Cu2AuAsS4 [I-42m], (1 1 2) surface plane by r2SCAN+rVV10 -> E_surf 0.44 J/m2
BeV2O6 [P2], (1 1 1) surface plane by r2SCAN (remark: may be polar) -> E_surf 0.95 J/m2